revTPSS gives tetragonal YCo2P2 (No. 139) ((100)-plane biaxial strain: -1.6%) a total magnetic moment per atom of 0.28 μB/atom. MACE-MPA-0 (machine-learned potential) gives orthorhombic Mo2IrNi (No. 47) (remark: without LO-TO splitting) a maximum zone-center phonon frequency (no LO-TO splitting) of 185 cm⁻¹. r²SCAN gives orthorhombic Na3PSe4 (No. 31) an average volume per atom of 30.0 Å3/atom. rSCAN predicts that orthorhombic MoAu (No. 59) (same cell size and shape as TaAu) has an electronic density of states near the Fermi level (within about 0.2 eV) of 0.753 states/eV per atom. PET-OMAD-S (machine-learned potential) predicts that tetragonal Nb5VSn2 (No. 115) has an average volume per atom of 17.7 Å3/atom. GGA-PBEsol predicts that orthorhombic TiWAl (No. 42) has a Debye temperature from elastic constants of 375.8 K. GGA-PBEsol gives monoclinic GeSi2C3 (No. 8) ((001)-plane biaxial strain: -1%) an average volume per atom of 11.1 Å3/atom. r²SCAN predicts that triclinic HfNb3PdIn (No. 1) has a compression modulus of 148 GPa.